{"formula": "gas-phase reaction ZnH(hmds) → Zn + SiMe3(NHSiMe3)", "case": "hmds: bis(trimethylsilyl)amido", "xc": "transition-state theory on ωB97M-V//PBE0-D3(BJ)", "remark": "not checked against measurements; spin-contaminated", "log10 of the high-pressure-limit unimolecular rate constant k∞ in s⁻¹ at 200 °C": -19.5, "log10 of the high-pressure-limit unimolecular rate constant k∞ in s⁻¹ at 300 °C": -13.7, "log10 of the high-pressure-limit unimolecular rate constant k∞ in s⁻¹ at 400 °C": -9.6}
{"formula": "hydrogen-passivated silicon (110) surface outside the reaction site", "case": "reaction Si2H6(g) → Si2H5* + H* (dissociative adsorption) at two bonded surface atoms (bare Ge and bare Ge), 1.25 nm² cell", "xc": "r2SCAN+rVV10", "zero-point energy correction to the activation energy from the adsorbed state [eV]": -0.02, "zero-point correction to ETS, with the separated reactants as the zero of energy [eV]": 0.00, "zero-point vibrational energy (ZPVE) correction to the adsorption energy of the reactant before it reacts [eV]": 0.02, "difference in zero-point energy between the product and the separated reactants (product minus reactants) [eV]": 0.05}
{"formula": "Si(100)-(2×1), with one Br on each dimer atom", "case": "etch step (*Si)2(*SiBr)SiBr + H2O(g) → (*Si)2SiBr(OH) + *SiHBr (H2O breaking the Si-Si dimer bond), 1.18 nm² cell", "xc": "r2SCAN+rVV10", "remark": "not checked against measurements", "reactant adsorption energy (negative if bound) [eV]": -0.19, "product energy relative to the separated reactants [eV]": 0.13}
{"formula": "CaF2 (calcium difluoride)", "sg": "Fm-3m, no. 225", "case": "P-on-F substitution", "xc": "DD-RSH-CAM", "remark": "an unsure finite-size correction; the carriers may be the host's own; a charge may not be stable; the host's gap may be too wide", "(6+/4+) level relative to the valence band maximum [eV]": 5.16, "(6+/4+) level's depth below the conduction band minimum [eV]": 8.18}
{"formula": "adsorbed HfBr4 on the NH-terminated TiN(111) surface, with NH groups occupying all of the next N positions", "case": "coverage 1.08 per nm², intact", "xc": "rev-vdW-DF2", "remark": "not checked against measurements; an idealized termination", "E_ads (negative for stable adsorption) [eV]": -1.45}
{"formula": "gas-phase reaction Ge(allyl)Me3 → GeMe3 + allyl", "xc": "ωB97M-V//PBE0-D3(BJ)", "remark": "not checked against measurements", "enthalpy of bond dissociation at 298 K [kJ mol⁻¹]": 271.1, "G(products) − G(reactants) at 298 K and 1 bar [kJ mol⁻¹]": 222, "G(products) − G(reactants) at 500 K and 1 bar [kJ mol⁻¹]": 186, "G(products) − G(reactants) at 700 K and 1 bar [kJ mol⁻¹]": 151}
{"formula": "SnCl4/a-HfO2 with 6.7 surface OH groups per nm²", "case": "coverage 0.84 per nm², intact", "xc": "HSE06-D3//r2SCAN+rVV10", "remark": "not checked against measurements; one small patch, and a learned potential made the glass", "E_ads (negative for stable adsorption) [eV]": -2.29}
{"formula": "α-cristobalite SiO2(101) with 4.9 single silanols per nm²", "case": "ordered monolayer of the aminosilane C14H16F17NSi (O-H* + R-SiMe2(NMe2) → O-SiMe2R* + HNMe2, R = 1H,1H,2H,2H-perfluorodecyl), 2.45 molecules per nm², 2 per cell", "xc": "BEEF-vdW on rev-vdW-DF2 geometries", "remark": "not checked against measurements", "ΔE_rxn per molecule (vs uncoated surface + gas, negative if favourable) [eV]": -1.63}